{"compound": "Ru5Al3", "space_group": "Cmmm", "method": "mBEEF", "DOS within ~0.4 eV of E_F [states/eV per atom]": 0.591, "highest spin moment of any atom [μB]": 1.429}